- La3RhCu2In3 (P-62m): r²SCAN In quadrupolar coupling constant C_Q (absolute value) 90.4 MHz, highest pure quadrupole resonance frequency of indium 14.5 MHz
- MoNi₇ (No. 187): r²SCAN volume per atom 11.0 Å3/atom
- Ag₅Te₄ (No. 87): r²SCAN energy width ΔE of the hyperbolic window 0.00 eV, ⟨ε_2^inter⟩ (800–2500 nm) 24
- RbAg4Cl7 (Immm): r2SCAN+rVV10 calculated band gap 0.00 eV
- La₂Ni₁₂P₇ (No. 174): r²SCAN occupied P 3p band center relative to the Fermi level -5.08 eV
- PtCuGa (No. 156): r²SCAN reflectance at 450 nm 51 %, reflectance at 550 nm 52 %, reflectance at 633 nm 62 %, reflectance at 650 nm 63 %
- CuPt₃O₆ (No. 65): r2SCAN+U worst-axis resistivity scaling figure of merit ρ_0 × λ 128 ×10⁻¹⁶ Ω m², current spin polarisation P -25 %
- Y₃IrAgAuIn₃ (No. 174): r²SCAN reflectance dip wavelength 440 nm, reflectivity at the dip wavelength 47 %
- LaAgTiO4 (P4/nmm): r²SCAN (remark: elastically unstable) crystallographic density D_x 6.37 g/cm3
- LaPd₆Au (No. 123): r²SCAN occupation n_5d per La atom 2.2, occupied La 5d band center relative to the Fermi level -2.80 eV, occupation n_4f per La atom 0.3, occupied La 4f band center relative to the Fermi level -2.05 eV, occupation n_4d per Pd atom 9.3, occupied Pd 4d band center relative to the Fermi level -2.21 eV
- YRu₂BC (No. 63): r²SCAN Y 4d PDOS at E_F (states/eV/Y atom) 0.54, Ru 4d PDOS at E_F (states/eV/Ru atom) 1.08, B 2p PDOS at E_F (states/eV/B atom) 0.34, C 2p PDOS at E_F (states/eV/C atom) 0.21
- La₃Mg₂Co (No. 65): r²SCAN average Bader charge of La 0.76 e, average Bader charge of Mg -0.44 e, average Bader charge of Co -1.40 e
- SbAs₂ (No. 12): r2SCAN+rVV10 volume per atom 27.3 Å3/atom
- Sr₃Zn₆Sn₅ (No. 59): r²SCAN heat of formation -0.38 eV/atom
- Li₄NiMoO₆ (No. 5): r2SCAN+U net spin moment 0.17 μB/atom
- CeUZn₂Sb₂O₂ (No. 99): r²SCAN N(E_F) 0.065 per eV per atom
- Ba₂PtAg (No. 38): r²SCAN EFG V_zz (Ag) 8.05 ×10²¹ V/m², electric field gradient asymmetry η at the silver nucleus 0.50
- MgTiNiIr (No. 216): r²SCAN modulus of the Ni atomic spin moment with SO coupling 0.45 μB, net μ_spin (SOC) 0.57 μB per formula unit
- Ca₃W₂N₆ (No. 139): HSE06 calculated energy gap including spin-orbit interaction 0.00 eV
- FeRu₂(CO)₆Cl₆·8H₂O (No. 2): HSE06 calculated minimum direct band gap 2.78 eV
- ReC₂O₂I₂ (No. 148): r2SCAN+rVV10 shifted to the HSE06 gap n_∞ 2.30, electronic part of the relative permittivity (ε_el) 5.28, n at 589 nm 2.80, double refraction at long wavelengths 0.075, birefringence (λ = 589 nm) 0.914, direct optical absorption onset E_onset at 1 μm⁻¹ 1.94 eV
- Pd3AgB (Amm2): r²SCAN bulk modulus B 152 GPa
- Rb4CrS4 (P42/nmc): r2SCAN+rVV10 Cr quadrupolar coupling constant C_Q (absolute value) 5.05 MHz, highest pure quadrupole resonance frequency of chromium 2.53 MHz, EFG V_zz (S) 5.34 ×10²¹ V/m², electric field gradient asymmetry η at the sulfur nucleus 0.28, S quadrupolar coupling constant C_Q (absolute value) 8.97 MHz, highest pure quadrupole resonance frequency of sulfur 4.54 MHz
- BS2 (P21/c): r2SCAN+rVV10 ΔE(VB1–VB2) 0.04 eV